crystal  space group  system  functional  remark  result
NbO4Ru  Cmmm  under biaxial strain of +1% in the (001) plane  DFT (PBEsol)  -  distance from Nb to its farthest first-shell neighbor 2.011 Å; lattice strain perpendicular to the (001) planes -1.491 %
NbO8TiV2  Pm  +1.5% axial strain in the [001] direction  DFT (PBEsol)  -  distance from Nb to its farthest first-shell neighbor 1.990 Å; average transverse strain -0.582 %
HfN2Nb  Imma  -  DFT (PBEsol)  -  distance from Nb to its farthest first-shell neighbor 2.239 Å
Ti2Nb2CoRu3  Fmmm  -  DFT (PBEsol)  doubtful  distance from Nb to its farthest first-shell neighbor 2.668 Å